| formula | space group | system | method | remark | result |
|---|---|---|---|---|---|
| cubic AlSb | No. 216 | Mg on Al's site at the Al core of the 30° Shockley partial, Burgers vector 1/6⟨112⟩, line along ⟨110⟩, glide plane (111), core structure: glide set, with its core atoms paired along the line, one defect per 17.5 Å of line | HSE06 on r²SCAN geometries | the same calculation in r2SCAN missed its lab check in Si; includes the potential of a charged line, which depends on the cell | segregation energy to the dislocation for charge state -1, sign chosen so that positive means attraction 0.15 eV |
| C | Fd-3m | interstitial Li at the 30° Shockley partial, Burgers vector 1/6⟨112⟩, line along ⟨110⟩, glide plane (111), core structure: glide set, with its core atoms paired along the line, one defect per 10.1 Å of line | HSE06 on r²SCAN geometries | the same calculation in r2SCAN missed its lab check in Si | binding energy to the dislocation (positive = attractive) at a Fermi level 0.07 eV above the VBM 2.78 eV; binding energy to the dislocation (positive = attractive) at a Fermi level 5.13 eV above the VBM 5.65 eV |
| cubic Si | No. 227 | interstitial Ni at the 90° Shockley partial, Burgers vector 1/6⟨112⟩, line along ⟨110⟩, glide plane (111), core structure: glide set, with the single-period reconstruction, one defect per 15.4 Å of line | HSE06 on r²SCAN geometries | the same calculation in r2SCAN missed its lab check; the clean core has a lower form, which was corrected for | binding energy to the dislocation (positive = attractive) at a Fermi level 0.1 eV above the VBM 0.61 eV; binding energy to the dislocation (positive = attractive) at a Fermi level 0.98 eV above the VBM 0.61 eV |
| cubic SiC | No. 216 | Ge on Si's site at the C core of the Lomer edge dislocation, Burgers vector 1/2⟨110⟩, line along ⟨110⟩, glide plane (001), core structure: 5/7 ring, one defect per 12.3 Å of line | HSE06 on r²SCAN geometries | the same calculation in r2SCAN missed its lab check in Si; the crystal between the cell's cores is strongly sheared | binding energy to the dislocation (positive = attractive) at a Fermi level 0.34 eV above the VBM 0.60 eV; binding energy to the dislocation (positive = attractive) at a Fermi level 2.18 eV above the VBM 0.60 eV |